Calculated properties

| Compound | Space group | System | Theory | Remark | Result |
|---|---|---|---|---|---|
| Sr2PdZn | R3m | - | SevenNet-0 (machine-learned potential) | - | bulk modulus 16 GPa |
| platinum ditelluride | - | ultrathin sheet | WC | - | ionization potential 4.72 eV |
| M'-type lutetium tantalate | - | Na dopant on a Lu site, 1 in 4 | mBEEF | - | net spin moment of the cell 2 μB; largest spin moment on one atom 0.458 μB |
| BaPt2Zn4 | - | (100) thin film, about 8 Å thick (on the ordered crystal's own axes) | HSE06 | - | density of states within about 0.2 eV of the Fermi level 0.318 states/eV per atom |
| Sc4SbTe3 | I4/mmm | - | PBEsol | - | lattice constant a 5.801 Å; lattice constant c 11.63 Å |
| RhPdZnAl | P4mm | Fe dopant on a Rh site, 1 in 8 | r²SCAN+SOC | - | density of states within about 0.4 eV of the Fermi level 0.272 states/eV per atom |
| Sc6FeSe2 | P-62m | (10-10) surface, 19.0 Å film | HISS | doubtful: it includes the strain energy of another functional's geometry | surface energy 0.44 J/m² |
| LaTa3O9 | Pnma | neutral Ta on the La site, 52-atom cell | PBEsol | doubtful: the moment doesn't fit the electron count, so bands are partly filled on this k-mesh | net spin moment of the cell 1.051 μB; largest spin moment on one atom 0.457 μB |
| Mg2Cd3S5 | Imm2 | (010)-oriented surface, 10.2 Å film | r2SCAN | - | surface energy 0.63 J/m² |
| CsHgTlCl6 | P312 | (11-20)-oriented surface, 3.4 Å film | r2SCAN | - | electron affinity 4.18 eV |
| SrRuIrO6 | P312 | neutral interstitial H, 27-atom cell | HSE06 | doubtful | calculated widest gap near the Fermi level 1.341 eV; calculated gap between filled and empty levels 1.341 eV; net spin moment of the cell 4 μB; largest spin moment on one atom 1.970 μB |
| Ba4IrCuZn2 | P-6m2 | (11-20)-oriented surface, 6.6 Å film | r2SCAN | - | surface energy 0.54 J/m² |
| ZrNi2Si6 | Immm | - | LDA | - | density of states within about 0.4 eV of the Fermi level 0.413 states/eV per atom |
| CaCu2GaGe | Imm2 | - | HSE06 | - | calculated band gap 0.00 eV |
| Sc2Au2Zn3 | C2/m | (100)-oriented surface, 8.8 Å film | HSE06 | - | density of states within about 0.2 eV of the Fermi level 0.482 states/eV per atom |
| Sn2SeS | Pm | - | LDA | - | volume 24.3 Å³ per atom |